{"compound": "Pb2PdGe2O7", "space_group": "C2/c, no. 15", "method": "DFT (r2SCAN)", "E_form [eV atom⁻¹]": -1.41}
{"compound": "BaGeB2O6", "space_group": "P1, no. 1", "method": "DFT (r2SCAN)", "E_form [eV atom⁻¹]": -2.55}
{"compound": "Cu2WO5", "space_group": "P-1, no. 2", "method": "DFT (r2SCAN)", "E_form [eV atom⁻¹]": -1.48}
{"compound": "Mn4PdAg", "space_group": "P4/mmm", "method": "DFT (r2SCAN)", "E_form [eV atom⁻¹]": -0.18}
{"compound": "LuF2", "space_group": "Fm-3m, no. 225", "method": "DFT (r2SCAN)", "E_form [eV atom⁻¹]": -3.38}
{"compound": "Ba2Pt2Sn", "space_group": "Fdd2, no. 43", "method": "DFT (r2SCAN)", "E_form [eV atom⁻¹]": -0.89}
{"compound": "La9Co", "space_group": "P-3m1, no. 164", "method": "DFT (r2SCAN)", "E_form [eV atom⁻¹]": -0.02}
{"compound": "YMgCo3Si", "space_group": "R3, no. 146", "method": "DFT (r2SCAN)", "E_form [eV atom⁻¹]": -0.25}
{"compound": "Nb2Re", "space_group": "I4/mmm, no. 139", "method": "DFT (r2SCAN)", "E_form [eV atom⁻¹]": -0.29}
{"compound": "Rb2Se2", "space_group": "P-62m", "method": "HSEsol", "E_form [eV atom⁻¹]": -1.04}
{"compound": "Tl2InBr3", "space_group": "Cmcm, no. 63", "method": "r²SCAN+rVV10", "E_form [eV atom⁻¹]": -0.87}
{"compound": "RbPd2O4", "space_group": "P2/m, no. 10", "method": "DFT (r2SCAN)", "E_form [eV atom⁻¹]": -0.80}
{"compound": "SmMoO4Cl", "space_group": "C2/m", "method": "hybrid DFT (HSE06)", "E_form [eV atom⁻¹]": -2.57}
{"compound": "NaIrTe4", "space_group": "P21/c, no. 14", "method": "DFT (r2SCAN)", "E_form [eV atom⁻¹]": -0.39}
{"compound": "B2 HoRh", "method": "DFT (PBE)", "E_form [eV atom⁻¹]": -0.88, "expt.": "formation enthalpy = -174 kJ/mol (298 K, high temperature calorimetry)"}
{"compound": "LiCoFeF6", "space_group": "P321", "method": "r²SCAN+U", "E_form [eV atom⁻¹]": -2.65}